Calculated properties

With HSE06, we obtain for Cl_i in a-InGaZnO4 (electron chemical potential at the CBM, ½Cl2 as the reservoir) (remark: a learned potential made the glass; not checked against measurements) a standard deviation of the formation energy over sites, charge state -1 of 0.48 eV.
With HSE06-D3(BJ)//r2SCAN+rVV10, we obtain for the etch step (*O)3Si(OSi(CH3)3) + HF(g) → (*O)3SiF + Si(CH3)3(OH)(g) (HF replacing OSi(CH3)3) on amorphous SiO2 surface with OSiMe3 and OH coverages of 2.1 and 2.1 nm⁻², respectively (Si site with initial Si-O bond lengths of 1.59, 1.61, 1.65 and 1.65 Å, cleavage of the 1.59 Å bond, 1.45 nm² surface cell) (remark: one patch of a glass that a learned potential made; one site of one small amorphous model) a calculated pre-reaction bandgap of the thin slab with surface states of 6.50 eV, a position of the slab's highest filled level prior to reaction, with the vacuum level set to zero of -7.68 eV, a position of the slab's lowest empty level prior to reaction, with the vacuum level set to zero of -1.18 eV, a calculated HOMO–LUMO gap of the thin slab after the step (including surface states, any gaseous product removed) of 6.50 eV, an E_HOMO of the reacted slab (E_vac = 0, any gas product removed) of -7.89 eV and a vacuum-aligned lowest unoccupied level of the product slab, free of gaseous products of -1.39 eV.
With optB88-vdW//rev-vdW-DF2, we obtain for cyclo[C(C(C)(CH3))CHCHC(CH2)CHCH]* → cyclo[C(C(C)(CH2))CHCHC(CH2)CHCH]* + H* on Ru(0001) (remark: not checked against measurements) a reaction energy relative to isolated adsorbed species, without coadsorbate interactions of 0.11 eV.
Calculations on the Sn–vacancy pair (Sn_Si–V_Si) in diamond cubic silicon (No. 227) (charge 0, spin 1, about D3d symmetry, nucleus: Si with 4 Si at 2.35 to 2.36 Å, 3.89 Å from the atom with the most spin, mean of 12 alike) with r2SCAN on HSE06 geometries (remark: the ground state is unsure; the isotropic part lacks core polarization) yield an isotropic ²⁹Si hyperfine parameter A_iso of -4.93 MHz and a ²⁹Si anisotropic hyperfine parameter b (with A∥ = a + 2b) of -1.42 MHz.
With HSE06-D3//r2SCAN+rVV10, we obtain for BF3/fluorinated m-HfO2(-111) (18.3 F nm⁻²) (coverage 0.76 × 10¹⁴ cm⁻², molecular state) (remark: not checked against measurements; the surface is metastable, as it has a lower form; a bond of the surface opens) a ΔE_ads (negative means binding) of -0.53 eV.